{"formula": "alpha-Al2O3", "sg": "R-3c", "case": "interstitial Ta, charge +1, spin 1, about S6 symmetry, nucleus: O with 4 Al at 1.82 to 1.98 Å, 4.48 Å from the atom with the most spin, mean of 6 alike", "xc": "PBEsol on HSE06 geometries", "¹⁷O A_iso [MHz]": -0.68, "anisotropic ¹⁷O hyperfine coupling constant b (A∥ = a + 2b) [MHz]": -0.17, "¹⁷O nuclear quadrupole coupling e²Qq/h [MHz]": 2.05, "site spin magnetisation (Voronoi-cell integration) [electrons]": 0.001}
{"formula": "Mn substituting for Si at the coincidence interface of Si-terminated CoSi2(111) with Si-terminated 3C-SiC(111)", "case": "one solute atom per 1.10 nm², matched at 9:13 surface cells, rotated by 13.9°, SiC strained by 1.5% and 1.5%", "xc": "DFT (r2SCAN)", "remark": "this method missed its lab check; an idealized interface, with no sites tried inside the SiC", "Rice-Wang strengthening energy per solute atom (positive = strengthening, negative = embrittling), solute remaining on the CoSi2 surface [eV]": -0.26, "change in work of separation per unit area, solute on the CoSi2 fracture surface [J/m²]": -0.04}
{"formula": "AlN(10-10) with every surface Al capped by one NH2 and every surface N by one H", "case": "reaction N-H* + AlH3(NEtMe2) → N-AlH2(NEtMe2)* + H2 (first ligand exchange), 0.93 nm² supercell", "xc": "r2SCAN+rVV10", "remark": "charges from the smooth valence density", "net Bader charge of the reacting Al at the TS [e]": 2.34}
{"formula": "O atom in an interstitial position near the boundary between orthorhombic Hf0.5Zr0.5O2(100) and amorphous SiO2", "case": "on the amorphous SiO2 side of interface 2 at 0.8 Å, 1 O + 1 Si neighbours in the +2 state and 1 Hf + 2 Si in the -2 state", "xc": "DFT (r2SCAN)", "remark": "one site in one model; a metastable level in HSE06; the same calculation in HSE06 missed its lab check", "E(0/-1) − E_v, orthorhombic Hf0.5Zr0.5O2 [eV]": 2.36}
{"formula": "InGaZnO4", "sg": "P2/m", "case": "Li on Zn's site next to Sn on In's site, with its cations ordered, on the In site with 6 O neighbours at a mean 2.19 Å, net spin 1 μB at charge +1 and 0 μB at charge 0, in a metastable form at charge +1", "xc": "HISS", "remark": "the pair isn't bound at some charges; such barriers missed their lab check, and real ones can be far lower", "classical activation energy for electron capture at charge +1, from the CC diagram [eV]": 0.63}
{"formula": "SnF4(s)", "sg": "I4/mmm", "case": "etch reaction SnF4(s) + 3 H(Me2amd)(g) → SnF(Me2amd)3(g) + 3 HF(g) (Me2amd = N,N'-dimethylacetamidinate)", "xc": "ωB97M-V//r2SCAN+rVV10", "remark": "only r2SCAN+rVV10 has a lab check's verdict", "energy of the overall reaction per atom removed [eV]": 1.89}
{"formula": "w-AlN with 6.25% O on the anion sublattice and 2.08% compensating vacancies on the cation sublattice", "case": "(0001) film at -3% biaxial strain, Al47N45O3 cell, lowest unconstrained path found for polarization reversal in 48 formula units", "xc": "r2SCAN+rVV10", "remark": "not checked against measurements", "energy barrier to polarisation reversal, ΔE_b [meV per formula unit]": 97.3}
{"formula": "dissociation of adsorbed SiH3Cl into adsorbed SiH3 and adsorbed Cl on Si-terminated MnP-type RhSi(011) (axes b < a < c) precovered with 12.6 Si atoms/nm²", "case": "surface cell area 1.58 nm²", "xc": "RPBE//rev-vdW-DF2", "remark": "not checked against measurements; the surface itself rearranges; the search may have missed a lower arrangement of the layer", "reaction energy with each species adsorbed separately [eV]": -0.83}
{"formula": "a 5-atom Mg cluster on bare β-Si3N4(0001)", "case": "lowest form found, unreacted with the surface", "xc": "r2SCAN+rVV10", "remark": "this method missed its lab check; the intact adatom is only metastable; the surface is metastable, as it has a lower form; the flat form isn't level", "binding energy per atom relative to isolated adatoms (positive = bound) [eV]": -0.39}
{"formula": "reaction Ni(CO)4* → Ni(CO)3* + CO* on Ni-terminated δ-Ni2Si(100) (axes b < a < c) precovered with 13.4 Si per nm²", "case": "surface cell area 1.05 nm²", "xc": "RPBE//rev-vdW-DF2", "remark": "the surface itself rearranges; the reactant is unbound in this method, so this means little", "forward barrier E_a,fwd, referenced to the adsorbed reactant [eV]": 0.59}
{"formula": "clean (111) surface of platinum", "case": "surface Pt atom (bonded to 9 Pt, and to Si of the adsorbate; 0.2 Å above the adsorbate-free surface's top heavy atom) beside the adsorbed product of the step SiH2Cl2 → SiH2Cl* + Cl*, adsorption density 0.94 nm⁻²", "xc": "r2SCAN on r2SCAN+rVV10 geometries", "remark": "the program warned about the relaxation's electronic state; the product may have lower forms", "ground-state QTAIM charge of Pt [e]": -0.62, "Bader charge on Pt in the core-hole state, including the charge of the hole [e]": -0.50}
{"formula": "quartz (silica)", "sg": "#154", "case": "nearest-neighbor B_Si–Sn_Si pair, lowest-energy structure taken separately for each charge", "xc": "DD-r2SCAN", "remark": "the supercell may bias an open shell's anisotropy; not checked against measurements", "minimum principal component of the elastic dipole tensor for q = 0 (positive = expansive) [eV]": -4.8, "second-largest principal component of the elastic dipole tensor for charge state 0 (positive if the defect expands the lattice) [eV]": 0.1, "highest principal component of the elastic dipole tensor, P_max (charge state 0, positive for expansion of the host) [eV]": 4.1}